DFT results

Crystal & Case & Method & Remark & Result \\
\hline
clean (110) surface of tungsten & tetrakis(dimethylamido)hafnium adsorbed on a full inhibitor layer of butyl(dimethylamino)dimethylsilane (bound by SiMe2(nBu)(NMe2) → SiC8H20N* + ½ H2; 2.0 per nm²), less one molecule per cell,, 1.48 nm² cell & optB88-vdW//r2SCAN+rVV10 & not checked against measurements & molecular adsorption energy (negative if bound) -1.04 eV \\
reaction Ru(tmm)(CO)3(g) + 2 SiH3Cl(g) → RuSi(s) + SiCl2(g) + 2 C2H4(g) + 3 CO(g) + 2 H2(g) & tmm: trimethylenemethane & r2SCAN+rVV10//rev-vdW-DF2 & this method missed its lab check, putting depositions too far uphill & electronic reaction energy 3.07 eV; reaction free energy with each gas at 1 bar (200 °C) -0.54 eV; reaction free energy with each gas at 1 bar (300 °C) -1.24 eV; reaction free energy with each gas at 1 bar (400 °C) -1.94 eV \\
a-InGaZnO (In:Ga:Zn = 2:2:1) & O atom (bonded to 2 Ga and 1 Zn; 3.47 Å from the defect) at interstitial H (charge +1; as a hydroxyl; nearest metals Ga at 2.3 Å, Zn at 2.6 Å, Ga at 2.9 Å, In at 3.1 Å and Ga at 3.2 Å) & LAK on r2SCAN geometries & such values missed their lab check; a learned potential made the glass; includes a lasting rearrangement of the glass; the sign means little, as η is near 1 & quadrupole coupling C_Q of ¹⁷O 4.88 MHz \\
third transition state in the aqueous oxidation of the Si-Si bond of SiH2-SiH2 in the ring SiH2(SiH2)3 (a cluster model of amorphous silicon) by HO2⁻ & 3 further explicit waters, etchant at 1 mol/L, multistep oxidation; at this point: Si-O forms and O-O breaks & B3LYP-D4/C-PCM & - & Si-Si distance (bond to the leaving group) 4.338 Å; magnitude of the imaginary frequency 498 cm-1; Si-O distance (forming bond) 2.623 Å; angle between the forming bond and the bond to the leaving group 32 degrees \\
PF$_{2}$(a) → PF(a) + F(a) on the Si-terminated (112) face of the tetragonal polymorph of MoSi$_{2}$ & - & harmonic transition-state theory on r2SCAN+rVV10//rev-vdW-DF2 & the same calculation in rev-vdW-DF2 missed its lab check on barriers & log10 of the forward rate constant in s⁻¹ (200 °C) 4.3; log10 of the forward rate constant in s⁻¹ (300 °C) 5.7; log10 of the forward rate constant in s⁻¹ (400 °C) 6.7; log10 of the backward rate constant in s⁻¹ (300 °C, per site at unit coverages) -7.8 \\
gas-phase reaction TiCl4(NH2Me) → TiCl4 + MeNH2 & - & r2SCAN-D4//PBE0-D3(BJ) & not checked against measurements & bond dissociation enthalpy at 298 K 77.5 kJ/mol \\
bimolecular gas-phase exchange B(CH$_{3}$)$_{3}$ + SiH$_{2}$Cl$_{2}$ → BCl(CH$_{3}$)$_{2}$ + SiH$_{2}$ClCH$_{3}$ & - & transition-state theory with Eckart tunneling on ωB97M-V//ωB97X-D3(BJ) & not checked against measurements & log10 of the rate constant in cm³ molecule⁻¹ s⁻¹ (100 °C, high-pressure limit) -39.2; log10 of the rate constant in cm³ molecule⁻¹ s⁻¹ (200 °C, high-pressure limit) -34.1; log10 of the rate constant in cm³ molecule⁻¹ s⁻¹ (300 °C, high-pressure limit) -30.7; log10 of the rate constant in cm³ molecule⁻¹ s⁻¹ (400 °C, high-pressure limit) -28.3 \\
amorphous Si3N4 with 4.3 NH2 and 4.3 NH per nm² & F atom (in C5HF6O2, which has no bond to the surface; bonded to C; one of 6 alike) of reacted hexafluoroacetylacetone (enol) (split into C5HF6O2 (with no bond to the surface) and H (on N)), coverage 0.86 per nm² & r2SCAN on r2SCAN+rVV10 geometries & one small patch, and a learned potential made the glass; the surface is metastable, as it has a lower form; other products may be lower & Bader charge of F (ground state) -0.67 e; Bader charge of F (with the core hole, counting its charge) 0.07 e; adsorbate's gain of Bader electrons with the core hole (which overstates the charge transfer) 0.06; range of the initial-state F 1s shifts over the like atoms (highest less lowest) 0.15 eV \\
InGaZnO$_{4}$ (amorphous, 6.9 surface OH per nm²) & N atom (in C2H7InNO; bonded to 2 C and In, and to Ga of the surface) of the adsorbed product of the step O-In(NMe2)2* + H2O → O-In(NMe2)(OH)* + HNMe2 (earlier: In(NMe2)3 monomer binds at O-H and loses NMe2 as HNMe2), coverage 0.86 per nm² & r2SCAN ΔSCF on r2SCAN+rVV10 geometries & not checked against measurements; one small patch, and a learned potential made the glass; the surface is metastable, as it has a lower form; the product may have lower forms & core-level N 1s binding-energy shift (relative to N bonded to 2 C and In in gaseous In(NMe2)3) 0.55 eV; initial-state part of the N 1s shift (relative to N bonded to 2 C and In in gaseous In(NMe2)3) 1.42 eV; final-state (screening) part of the N 1s shift (relative to N bonded to 2 C and In in gaseous In(NMe2)3) -0.87 eV \\
amorphous SiO$_{2}$ with a free OH density of 1.4 nm⁻² & etch step (*O)3Si(OH) + HF(g) + HF(g) → (*O)2SiF(OH) + *OH + HF(g) (HF breaking the Si-O back bond, with a second HF as the proton's relay), at the Si that starts bonded to O at 1.62, O at 1.63, O at 1.65 and O at 1.66 Å, whose 1.66 Å bond breaks, 1.45 nm² cell & r2SCAN+rVV10 & a lower adsorbed state, with the proton already passed, may exist; one patch of a glass that a learned potential made; one site of one small amorphous model; the surface is metastable, as it has a lower form & zero-point correction to the activation barrier (from the adsorbed state) -0.05 eV; zero-point correction to the co-adsorption energy of both molecules before reaction 0.14 eV \\
polar orthorhombic (Pca21) HfO2 with Pb on 6.25% of the cation sites and compensating vacancies on 3.12% of the O sites & stress-free, one quasi-random Hf30Pb2O62 cell & DFT-r2SCAN & not checked against measurements & mean optical permittivity 4.83 \\
three-step thermal ALD of IrAl with IrCl(CO)$_{3}$, Al(CH$_{3}$)$_{3}$ and H$_{2}$ pulses, in that order, on IrAl(110) with mixed Al–Ir termination & doses: 10 Pa for 2 s then 100 Pa for 10 s then 100 Pa for 10 s, with 5 s purges & a mean-field microkinetic model on r2SCAN+rVV10//rev-vdW-DF2 (worse than guessing on published processes) & this model missed its lab check; growth from the precursor alone may be false; the model has no sink for the precursor's carbon, so any that stays limits growth; saturation is unsure, as dense layers rebuild the surface; no growth of IrAl, with solid Al2O3 favoured; that may be false, as this functional puts deposition too far uphill & net Al growth per cycle (100 °C) 0.11 atoms/nm²; net Ir growth per cycle (100 °C) 0.11 atoms/nm² \\
single Pt adatom on Ru(0001), with a quarter layer of O in hcp hollows (2×2) & unreacted with the surface & RPBE & the same calculation in r2SCAN+rVV10 missed its lab check & binding energy against the free atom (positive if bound) 3.92 eV \\
AlH(CH3) adsorbed on Al-terminated θ-CuAl2(001) precovered with 2.2 hfac per nm² & 1.83 nm² cell, hfac: hexafluoroacetylacetonate & RPBE//rev-vdW-DF2 & the same calculation in rev-vdW-DF2 missed its lab check on clean surfaces; the layer rearranges into a lower form than its reference; the search may have missed a lower arrangement of the layer; the clean surface's cell may differ in width & change in adsorption energy from the clean surface (positive if weaker) 0.10 eV \\
Cl-loss channel forming GeCl$_{2}$(NCO)⁻ in DEA to gaseous GeCl$_{3}$(NCO) & - & PBE0-D3(BJ)//ωB97X-D3(BJ) & not checked against measurements & thermochemical threshold energy at 0 K 0.01 eV \\
($\bar{1}$11) face of bare monoclinic ZrO$_{2}$ & ordered monolayer of the phosphonic acid C4H11O3P (R-PO(OH)2 → RPO3H* + H*, R = butyl, H* on a surface anion), 2.25 molecules per nm², 1 per cell & optB88-vdW on rev-vdW-DF2 geometries & this kind of calculation missed its lab check; such changes were mostly too negative; protons moved, so the layer isn't quite the equation's product & change in work function on coating (the step in the vacuum level, with no band bending) -1.03 eV \\